Calculated properties

SevenNet-0+D3(BJ) (machine-learned potential) run on PSF3 (thiophosphoryl fluoride) (space group Pmn21) (remark: doubtful: it relaxed to a cell whose proportions differ from the given one's by over 8%) finished: VRH shear modulus G = 5.93 GPa, VRH-averaged elastic modulus E = 14.18 GPa, VRH Poisson's ratio = 0.197
PET-OMat-S (machine-learned potential) run on Mn2SiGe (space group P21) finished: VRH shear modulus G = 96.58 GPa, VRH-averaged elastic modulus E = 224.1 GPa, VRH Poisson's ratio = 0.160, longitudinal acoustic velocity (polycrystalline average) = 5.855 km s⁻¹, speed of sound (shear waves, polycrystal) = 3.724 km s⁻¹, Debye temperature from elastic constants = 524.5 K
PET-OMAD-S (machine-learned potential) run on TiHgS2 (space group R-3m) finished: VRH shear modulus G = 13.50 GPa, VRH-averaged elastic modulus E = 36.05 GPa, C11 = 93.67 GPa, C12 = 27.47 GPa, C13 = 15.23 GPa, C33 = 47.48 GPa
EAM (force field) run on Co5Ag3 (space group Pmm2) finished: VRH shear modulus G = 43.57 GPa, VRH-averaged elastic modulus E = 119.4 GPa, VRH Poisson's ratio = 0.370, longitudinal acoustic velocity (polycrystalline average) = 4.731 km s⁻¹, speed of sound (shear waves, polycrystal) = 2.148 km s⁻¹, Debye temperature from elastic constants = 302.1 K